When the C_O-As_Si associate in α-quartz SiO₂ [P3₂21, trigonal] (charge 0, C1 symmetry, local vibrational mode: the highest of 2, mainly a stretch of O-C) is calculated with r2SCAN meta-GGA (remark: its lab check passed, but had no case like this), the ω_harm is 1304 cm-1, the harmonic wavenumber ν̃ with the defect's carbon-12 atom replaced by carbon-13 is 1280 cm-1 and the ¹⁸O-labelled mode wavenumber in the harmonic approximation (label replacing one ¹⁶O at 1.36 Å from the C of the defect) is 1277 cm-1. When the band of the symmetric Si-H stretch of SiH3 bonded to Ge (one mode per cell) at the reacting site after the step SiH3Cl(g) → SiH3* + Cl* (at neighbouring atoms of two dimers in one row (bare Ge and bare Ge)) on otherwise H-terminated Si(001)-2×1 (computational cell 2.4 nm² in area) is calculated with DFT (PBEsol) (remark: the product may have lower forms), the harmonic vibrational wavenumber ν̃ is 2135 cm-1.